First-principles data

YMgLa₂ intermetallic [Fm3̄m, no. 225], using the CaMgLa₂ cell parameters
functional: hybrid DFT (HSE06)
calculated band gap: 0.00 eV

corundum-type Ga₂O₃, biaxial ε_∥ = -1.2%, (101̄0) plane
functional: hybrid DFT (HSE06)
calculated band gap: 4.77 eV
lab value: unstrained Ga2O3 (α, corundum, R-3c): band gap = 5.1 eV

LiC (lithium carbide) [Immm, no. 71]
functional: PBE0
calculated band gap: 5.49 eV

Ni₂HfGe₂ (nickel hafnium germanide) [I4/mmm, no. 139]
functional: PBEsol+DMFT
calculated band gap: 0.00 eV

SrZnGa₂Sn intermetallic [Imm2, no. 44]
functional: hybrid DFT (HSE06)
calculated band gap: 0.00 eV

KAlO₂ (potassium aluminum oxide) [P6₃/mmc, no. 194]
functional: DFT-LDA
calculated band gap: 4.77 eV

YAuSi (yttrium gold silicide) [P6̄m2, no. 187]
functional: hybrid DFT (HSE06)
calculated band gap: 0.00 eV

Fe2P-type Pt₂Ge [P6̄2m, no. 189]
functional: HISS
calculated band gap: 0.00 eV

ZrSi2 [Cmcm], -3% biaxial strain in the (001) plane
functional: hybrid DFT (HSE06)
calculated band gap: 0.00 eV
lab value: unstrained ZrSi2 (Cmcm): band gap = 0 eV (metallic, no gap)

Mg₄Sc₄CoNi intermetallic [Cmmm, no. 65]
functional: hybrid DFT (HSE06)
calculated band gap: 0.00 eV

ordered MgPb₂S₁.₅Se₁.₅ [Cm, no. 8]
functional: GW (G₀W₀@r²SCAN)
calculated band gap: 1.05 eV

Nb2Ni [C2/m]
functional: r²SCAN+rVV10
calculated band gap: 0.00 eV

LaPtIrGe₂ (lanthanum platinum iridium germanide) [I4̄m2, no. 119]
functional: hybrid DFT (HSE06)
calculated band gap: 0.00 eV

AgAlTe₂ (silver aluminum telluride) [P4̄m2, no. 115]
functional: WC+SOC
calculated band gap: 0.30 eV
lab value: AgAlTe2 (chalcopyrite, I-42d): band gap = 2.27 eV (direct)

Pb₂SnSeTe₂ [C2, no. 5]
functional: hybrid DFT (HSE06)
calculated band gap: 0.54 eV

YGa₃N₄ (yttrium gallium nitride) [I4̄2m, no. 121], using the InGa₃N₄ cell parameters
functional: HSE12
calculated band gap: 3.57 eV

Si3As4 [P-43m]
functional: TPSS
calculated band gap: 0.43 eV

AlN (aluminum nitride) [R3m, no. 160]
functional: vdW-DF-cx
calculated band gap: 3.80 eV
lab value: AlN (phase not stated): band gap = 6.2 eV (298 K, second group's measurement, ±0.1 eV, optical absorption)

Cs₂LiScCl₆ (cesium lithium scandium chloride) [Fm3̄m, no. 225]
functional: DD-RSH-CAM
calculated band gap: 7.57 eV

double perovskite Ba₂LuBiO₆
functional: r²SCAN0
calculated band gap: 4.51 eV

Al₃BN₂P₂ [P4̄m2, no. 115]
functional: DFT (r2SCAN)
calculated band gap: 0.70 eV

CsTlO₂ (cesium thallium oxide) [R3̄m, no. 166]
functional: DFT (PBEsol)
calculated band gap: 1.07 eV

IrAuCu₂ intermetallic [R3m, no. 160]
functional: HISS
calculated band gap: 0.00 eV

PbBrI [P2₁/m, no. 11], biaxial ε_∥ = +2%, (100) plane
functional: optB86b-vdW
calculated band gap: 2.30 eV